DFT results

the YBiO4(112) surface (I41/a, #88) was studied in r2SCAN+rVV10 (remark: about 0.3 eV less on a face of like energy), where its depth of the valence band maximum below the vacuum level in semilocal DFT equals 6.80 eV and its χ (semilocal DFT) equals 5.13 eV. the LiCuAl2Se4(101) surface (I-4, #82) (against: water) was studied in r2SCAN+rVV10 (remark: from the mean of two faces 0.5 eV apart; about 0.4 eV less on a face of like energy), where its depth of the valence band maximum below the vacuum level in semilocal DFT equals 5.61 eV and its χ (semilocal DFT) equals 3.35 eV. the Cs6ZnSb2Te(0001) surface (R-3m, #166) was studied in r2SCAN+rVV10, where its depth of the valence band maximum below the vacuum level in semilocal DFT equals 2.36 eV and its χ (semilocal DFT) equals 1.12 eV. Within r2SCAN+rVV10, the (0001) surface of Mg2Ga4O2S5Cl2 (P-3m1) is found to have a depth of the valence band maximum below the vacuum level in semilocal DFT of 8.58 eV and a χ (semilocal DFT) of 7.51 eV.